Crystal & Symmetry & Case & Functional & Formation enthalpy [eV] \\
\hline
Ca₂GeP₂ & Cmc2₁ & neutral interstitial Li atom, 30-atom simulation cell, with respect to the elemental phases & r²SCAN+D3(BJ)-ATM & 0.26 \\
Sc₁₀In₃Sb₃ & P6̄2m & neutral In vacancy, 32-atom simulation cell, with respect to the elemental phases & PET-OMAD-S (machine-learned potential) & 2.47 \\